## monoclinic ordered Sn₀.₅Ge₀.₅Te in #14
HSE06 hybrid DFT results
calculated band gap Eg: 0.55 eV

## KBa6GdZr2Ti6O24 in Cm
r2SCAN meta-GGA results
calculated band gap Eg: 2.81 eV

## Cd3Te2Cl2 in Amm2
G0W0 with spin-orbit coupling results
calculated band gap Eg: 2.18 eV

## monoclinic SnHfS₄ in #10
HSE06+D3 results
calculated band gap Eg: 0.69 eV

## monoclinic ordered YSc₀.₅In₀.₅N₂ in #13
HSE06 hybrid DFT results
calculated band gap Eg: 2.14 eV

## orthorhombic MoAgNaO₄ in #74
HSE06 hybrid DFT results
calculated band gap Eg: 3.77 eV

## monoclinic GaRbSe₃ in #14
HSE06 hybrid DFT results
calculated band gap Eg: 2.55 eV

## rhombohedral YTlTeSe in #166
HSE06 hybrid DFT results
calculated band gap Eg: 1.35 eV

## SrAu2O4 in I41/a
HSE06 hybrid DFT results
calculated band gap Eg: 3.26 eV

## orthorhombic Sn₃Li₂O₇ in #62
G0W0 with spin-orbit coupling results
calculated band gap Eg: 4.43 eV

## tetragonal InKTe₂ in #140
HSE06 hybrid DFT results
calculated band gap Eg: 1.81 eV

## Ga2AlP3 in P3m1
HSE06 hybrid DFT results
calculated band gap Eg: 2.25 eV

## monoclinic GaIn₂Zn₂As₃Te₂ in #5
DD-r2SCANH with spin-orbit coupling results
calculated band gap Eg: 1.11 eV

## tetragonal MgRbAs in #129
HSE06 hybrid DFT results
calculated band gap Eg: 1.87 eV

## rhombohedral Sc₆TeO₁₂ in #148
HSEsol results
calculated band gap Eg: 5.66 eV

## orthorhombic Cs₃SbO₄ in #59
r2SCAN+rVV10 results
calculated band gap Eg: 3.56 eV

## tetragonal Rb₃SeS₄ in #116
r2SCAN+rVV10 results
calculated band gap Eg: 0.59 eV

## GeTeO4 in P21/m
r2SCAN+D4 results
calculated band gap Eg: 3.91 eV

## monoclinic Ta₂Ag₃Cs₆SbTe₁₂ in #9
HSE06 hybrid DFT results
calculated band gap Eg: 1.98 eV

## monoclinic Ti₃GaTl₉O₁₂ in #4
HSE06 hybrid DFT results
calculated band gap Eg: 2.65 eV

## Li6Cu4MgZn4Si5S20 in I-4
HSE06 hybrid DFT results
calculated band gap Eg: 3.59 eV

## triclinic Sc₆Ge₇Br₁₄Cl₁₈ in #1
HSE06 hybrid DFT results
calculated band gap Eg: 3.32 eV

## monoclinic InCsS₂ in #15
HSE06 hybrid DFT results
calculated band gap Eg: 3.36 eV

## orthorhombic Ta₁₆Al₇LiO₄₈ in #69
HSE06 hybrid DFT results
calculated band gap Eg: 0.82 eV